DFT results

Q: What does TASK give for Ga replacing Si near the interface of an amorphous SiO₂ layer on amorphous InGaZnO₄ (at a depth of 1.8 Å in amorphous SiO₂ from interface 2, 4-fold coordinated by O) (remark: one site in one model; one charge is only metastable; involves a charge at which the stack's own anions bond to each other; not converged with the cell's size; the same calculation in HSE06 missed its lab check)?
A: The transition level above valence band of amorphous InGaZnO4 (+1/0) is -0.38 eV and the transition level above valence band of amorphous InGaZnO4 (+1/-1) is -0.34 eV.